At the HSE06 hybrid DFT level, a Mn interstitial defect (Mn_i) in GaAs shows a Mn–As nearest-neighbour bond length for charge +1 of 2.40 Å. At the HSE06 hybrid DFT level, Mn incorporated on the Ga sublattice (Mn_Ga) in CuAu-I Ga0.5Al0.5As (an ordered alloy) shows a Mn–As nearest-neighbour bond length for charge 0 of 2.50 Å, a displacement of Mn from the lattice site in charge state 0 of 0.01 Å, a Mn–As nearest-neighbour bond length for charge -1 of 2.52 Å and a displacement of Mn from the lattice site in charge state -1 of 0.01 Å.